Hf2N (space group No. 166) | r2SCAN+SOC | near-Fermi-level density of states (DOS, window half-width ≈ 0.2 eV) 0.716 states/eV per atom | Fermi-surface average of v_F 3.818 10⁵ m/s | total-energy difference E − E_P-3m1 105.0 meV per atom
BaNiRhP2 (space group I-4m2) | AM05 | lowest optical-branch frequency at the BZ center (negative for an imaginary mode) 93.64 cm-1
Ti4CuGa (space group I422) | DFT (r2SCAN) | average volume per atom 15.9 Å³/atom
Ga4Te2SeS (space group No. 160) | r2SCAN+D3(BJ) | formation enthalpy -0.53 eV per atom
LiCuAl2Te4 (space group No. 82) | MS0 | formation enthalpy -0.60 eV per atom
VW2MoSi8 (space group No. 65) | DFT (r2SCAN) | density 7.757 g/cm³ | ⟨d_NN⟩ 2.567 Å | unit-cell edge length a 6.363 Å | b 15.60 Å | lattice constant c 3.190 Å | average of the 10 shortest interatomic distances from the V site 2.563 Å
TiTa3V2N6 (space group No. 155), at the lattice parameters of TiTa3Nb2N6 | DFT (PBEsol) | intrinsic resistivity at 300 K 49.2 uOhm cm
SrZnNiSi2N (space group F222) | hybrid DFT (HSE06) | calculated bandgap energy 0.00 eV
LaCu4Pd (space group No. 216) | hybrid DFT (HSE06) | near-Fermi-level density of states (DOS, window half-width ≈ 0.2 eV) 0.515 states/eV per atom | shear modulus (VRH average) 35.19 GPa | Young's modulus (Voigt–Reuss–Hill average) 94.53 GPa | elastic stiffness constant C11 152.0 GPa | elastic stiffness constant C12 74.55 GPa | elastic stiffness constant C44 33.01 GPa
Au4Cu (space group No. 139) | EAM (force field) | average volume per atom 16.0 Å³/atom
AlN (space group P42/mnm), +3% uniaxial strain along [110], other dimensions held | DFT (PBEsol) | strain energy E_s 9.816 meV per atom | axial stress under uniaxial loading (tensile positive) 9.581 GPa
Mg2YSi2 (space group No. 123), -1.6% (001) biaxial strain | WC | average volume per atom 19.3 Å³/atom
HfZr3Pt8 (space group No. 71) | DFT (PBEsol) | average volume per atom 17.0 Å³/atom
CsGaGeBrCl5 (space group No. 1) | DFT (PBEsol) | bulk modulus K 15 GPa
2H-ScCuO2 (space group No. 194), uniaxial strain ∥ [1-100]: -3% | DFT-LDA | calculated bandgap energy 2.16 eV [observed: unstrained ScCuO2 (phase not stated): optical gap = 3.3 eV]
Sc3AlN4 (space group No. 221) | PET-OMat-S (machine-learned potential) | average volume per atom 10.9 Å³/atom
Al6SbAs5 (space group Cm) | DFT (r2SCAN) | average volume per atom 24.8 Å³/atom
Be3HgS2Se2 (space group Fmm2) | PET-MAD-S 1.6 (machine-learned potential) | average volume per atom 18.2 Å³/atom
Sn2Sb2Te3Se2 (space group No. 8) | DFT (r2SCAN) | average volume per atom 32.0 Å³/atom
Ti2CN (space group No. 156) | HISS | near-Fermi-level density of states (DOS, window half-width ≈ 0.4 eV) 0.217 states/eV per atom
MgTlSbCl6 (space group P312) | rMS-RPBEl | formation enthalpy -1.17 eV per atom
MgB2GeN4 (space group No. 121), external pressure of 4 GPa | DFT (PBEsol) (remark: without LO-TO splitting) | highest optical phonon frequency at Γ 938 cm-1
RuRh2Al4 (space group No. 65) | hybrid DFT (HSE06) (remark: doubtful: it includes the strain energy of another functional's geometry) | formation enthalpy -0.99 eV per atom
Ag3ScCl6 (space group No. 148) | DFT (r2SCAN) | one-third of the trace of the high-frequency dielectric tensor 3.934 | static refractive index n(0) averaged over directions 1.983 | refractive index difference n_e − n_o -0.018